Calculated properties

According to ωB97M-V/SMD//B3LYP-D4 with no outer waters, the aqueous conversion of [WOF2(OH)2]⁻ (distorted trigonal bipyramidal, doublet) to [WOF2(OH)2(H2O)]⁻ (octahedral, doublet) (reaction balanced with liquid water) (remark: not checked against measurements) has a ΔG⦵ at 25 °C of 1.7 kJ/mol.
At the ωB97M-V/SMD//B3LYP-D4 with no outer waters level, the aqueous conversion of [Hf(C2H3O2)2(OH)4]²⁻ (distorted pentagonal bipyramidal, singlet, ligand bound by 3 carboxyl O) to [Hf(C2H3O2)2(OH)4]²⁻ (octahedral, singlet, ligand bound by 2 carboxyl O) (ligand, in any protonation state: acetate) (remark: not checked against measurements) shows a ΔG⦵ at 25 °C of -3.7 kJ/mol.